When YScGa6Al4N12 (C2) is calculated with r2SCAN, the density is 4.849 g/cm^3, the ⟨d_NN⟩ is 1.935 Å, the a is 9.059 Å, the cell parameter along the b axis is 9.133 Å, the c lattice constant is 7.221 Å and the β (conventional cell) is 108.3 °.
When SrBaGe₄Sb₄ (P2/m, monoclinic) is calculated with r2SCAN, the density is 5.626 g/cm^3, the ⟨d_NN⟩ is 2.911 Å, the a is 7.467 Å, the cell parameter along the b axis is 4.325 Å, the c lattice constant is 9.488 Å and the β (conventional cell) is 105.1 °.
When PbSnBe₂Sb₄ (I4̄, tetragonal) is calculated with r2SCAN, the density is 5.984 g/cm^3, the ⟨d_NN⟩ is 2.568 Å, the a is 6.119 Å, the c lattice constant is 12.32 Å, the average distance from Sn to its 4 nearest neighbors is 2.838 Å and the average distance from Pb to its 4 nearest neighbors is 2.908 Å.
When GaAlO₃ (P6₁, hexagonal) is calculated with r2SCAN, the density is 3.767 g/cm^3, the ⟨d_NN⟩ is 1.810 Å, the a is 5.622 Å, the c lattice constant is 13.98 Å and the average distance from Al to its 5 nearest neighbors is 1.849 Å.